Simulation summary

trigonal Mn2PCl [P3m1, no. 156] by DFT (PBEsol) (remark: not the ground state) → E_form -0.08 eV atom⁻¹
cubic ordered NaBr0.75Cl0.25 [Pm-3m, no. 221] by PET-MAD-S 1.6 (machine-learned potential) → E_form -1.95 eV atom⁻¹